Computed values

| formula | space group | case | theory | DOS at EF per conductor atom [states/(eV atom)] |
|---|---|---|---|---|
| NiSi | Pnma | free-standing 1.11 nm thick (001) film, 16 atomic layers, both faces Si-terminated and cut 0.59 Å above the next Ni layer, with 5.9 Cl atoms/nm² adsorbed in an ordered layer on the top face | PBEsol on rescaled r2SCAN geometries | 0.402 |